Computed values

[transition-state theory on HSE06-D3(BJ)//r2SCAN+rVV10] amorphous WO3 with 4.1 OH per nm² (a model of tungsten's native oxide), carrying the product of O-H* + MoCl5 → O-MoCl4* + HCl, reaction MoCl4* + H2 → MoHCl3* + HCl, 1.46 nm² cell, gas at 10 Pa (remark: not checked against measurements; one patch of a glass that a learned potential made; the precursor's own reaction is doubtful): Arrhenius activation energy of the reaction from the adsorbed state at 250 °C = 0.94 eV, log10[k(250 °C)/s⁻¹] for the adsorbed precursor state reacting = 0.4, common logarithm of the rate coefficient for the reverse process (per second) at 250 °C = 11.0, log10 of the reactive uptake coefficient at 250 °C = -11.4
[transition-state theory on rev-vdW-DF2//r2SCAN+rVV10] clean W(110) surface, reaction [C3H2N2]H* + Hf(NMe2)4 → [C3H2N2]Hf(NMe2)3* + HNMe2 (Hf(NMe2)4 = tetrakis(dimethylamido)hafnium) at a full inhibitor layer of imidazole (bound by imidazole → C3H3N2* + ½ H2; 6.1 per nm²), less one molecule per cell,, supercell area 1.48 nm², p_gas = 10 Pa (remark: not checked against measurements; with estimated vibrations): Arrhenius activation energy of the reaction from the adsorbed state at 250 °C = 1.29 eV, log10[k(250 °C)/s⁻¹] for the adsorbed precursor state reacting = -3.9, common logarithm of the rate coefficient for the reverse process (per second) at 250 °C = 9.3, log10 of the reactive uptake coefficient at 250 °C = -14.3